Calculated properties

crystal & case & method & remark & result \\
\hline
iridium (Ir) & interstitial H atom (H$_{\mathrm{i}}$), in the lowest form on its migration path & r2SCAN meta-GGA & the same calculation in PBEsol missed its lab check & isotropic principal value of the elastic dipole (positive if it expands the crystal) 6.1 eV \\
initially bare TiN(100), then modified (N replaced by 3 Cl: 2.8 per nm²) & recoil ejection of Cl from the surface, kick along the outward normal to the Cl atom, which has 2 Cl-Ti bonds to the surface and is outermost, 0.71 nm² cell at 0 K & r2SCAN molecular dynamics & not checked against measurements; the fragment may still share charge with the slab where its flight was stopped; from the kinematics of one elastic head-on hit from behind, so not a sputtering threshold & minimum He ion energy to give the threshold recoil 18.7 eV; minimum Ne ion energy to give the threshold recoil 7.36 eV; minimum Ar ion energy to give the threshold recoil 6.83 eV; minimum Kr ion energy to give the threshold recoil 8.15 eV; minimum Xe ion energy to give the threshold recoil 10.2 eV; minimum electron energy to give the threshold recoil 100 keV \\
gas-phase reaction Si(CH3)3(N(CH3)2) + Si(OH)(OSiH3)3 → Si(OH)(CH3)3 + Si(OSiH3)3(N(CH3)2) & second reactant: a molecular model of a lone silanol; surface modeled: silica & transition-state theory with Eckart tunneling on PBE0-D3(BJ)//ωB97X-D3(BJ) & not checked against measurements; part of the path wasn't followed, so the barrier may be higher & log10 of the rate constant in cm³ molecule⁻¹ s⁻¹ (100 °C, high-pressure limit) -30.2; log10 of the rate constant in cm³ molecule⁻¹ s⁻¹ (200 °C, high-pressure limit) -27.9; log10 of the rate constant in cm³ molecule⁻¹ s⁻¹ (300 °C, high-pressure limit) -26.4; log10 of the rate constant in cm³ molecule⁻¹ s⁻¹ (400 °C, high-pressure limit) -25.2 \\
gaseous Ir(OAc) & name: (acetato)iridium & binary-encounter-Bethe (BEB) theory on Hartree-Fock orbitals with an ωB97M-V threshold & not checked against measurements; its ionization threshold is unsure; Hartree-Fock's electronic state may differ from DFT's; a ground state's spin is unsure & total electron-impact ionization cross section at 70 eV 13.3 Å²; total electron-impact ionization cross section at 100 eV 13.3 Å²; total electron-impact ionization cross section at 200 eV 11.0 Å²; total electron-impact ionization cross section at 500 eV 6.72 Å²; total electron-impact ionization cross section at 1000 eV 4.14 Å² \\